Computed values

Within r²SCAN+rVV10, a TiN (001)/Sr-terminated SrHfO₃ (010) stack (remark: this method failed a lab check: a work of adhesion's change between two substrates) is found to have a work of separation of 0.98 J m-2, an effective work of adhesion min(W_sep, 2γ_metal) of 0.98 J m-2 and a contact angle of 117 °.
a XeIF₇ (001)/Cu₂ZnGeS₄ (001) junction was studied in r²SCAN+rVV10 with HSE06 band edges, where its valence-band edge of XeIF₇ above that of Cu₂ZnGeS₄ equals -3.43 eV and its conduction-band edge of XeIF₇ above that of Cu₂ZnGeS₄ equals -0.40 eV.
Within r²SCAN+rVV10, F-43m GaN(110) on R3m BaTiO3(11-20) is found to have a work of separation of 1.28 J m-2, a minimum distance across the interface d_min of 1.91 Å and an interface dipole of 1.43 eV.
Within r²SCAN+rVV10 with HSE06 band edges, a MgF₂ (100)/Ca₃SnO (110) junction is found to have a valence-band edge of MgF₂ above that of Ca₃SnO of -8.77 eV and a conduction-band edge of MgF₂ above that of Ca₃SnO of 0.62 eV.